Computed values

Calculations on CH<sub>2</sub>CO on Mo(111) with RPBE//rev-vdW-DF2 (remark: the same calculation in rev-vdW-DF2 missed its lab check on binding energies) yield an adsorption free energy in the harmonic approximation at 200 °C and 10 Pa of -0.57 eV, an adsorption free energy in the harmonic approximation at 300 °C and 10 Pa of -0.30 eV and an adsorption free energy in the harmonic approximation at 400 °C and 10 Pa of -0.04 eV.
Calculations on the CO adsorbate on the Si termination of hexagonal MoSi<sub>2</sub>(10-11) with optB88-vdW//rev-vdW-DF2 (remark: the same calculation in rev-vdW-DF2 missed its lab check on binding energies) yield an adsorption free energy in the harmonic approximation at 200 °C and 10 Pa of -0.17 eV, an adsorption free energy in the harmonic approximation at 300 °C and 10 Pa of 0.06 eV and an adsorption free energy in the harmonic approximation at 400 °C and 10 Pa of 0.29 eV.